Simulation summary

compound & space group & theory & result \\
\hline
Sr$_2$AgAuPd$_2$Si$_4$ & C222 & rev-vdW-DF2 & density of states within about 0.2 eV of the Fermi level 0.420 states/eV per atom \\
BaCo$_2$O$_6$ & P$\bar{3}$1m & PBEsol & density of states within about 0.4 eV of the Fermi level 0.539 states/eV per atom; spin polarisation near the Fermi level -47.88 %; shear modulus (Hill average) 40.32 GPa; Young's modulus (Hill average) 107.4 GPa; elastic constant C11 196.5 GPa; elastic constant C12 97.89 GPa \\